## Ca2MgPd4Sb3 [P-4m2], strontium replacing calcium (SrCa), 1/8 substitution
PET-MAD-S 1.6 (machine-learned potential) results
substitution energy: -0.20 eV

## HfS3 [P2_1/m], cerium replacing hafnium (CeHf), 1/12 substitution
OFR2 results
remark: doubtful: it includes the strain energy of another functional's geometry
substitution energy: -0.31 eV

## As4BeSi2Zn [I-4], indium replacing zinc (InZn), 1/4 substitution
HSE06 results
remark: doubtful: it includes the strain energy of another functional's geometry
substitution energy: 1.57 eV

## Ag2I4Zn [Pmn2_1], bismuth replacing zinc (BiZn), 1/4 substitution
r²SCAN+rVV10 results
substitution energy: 1.87 eV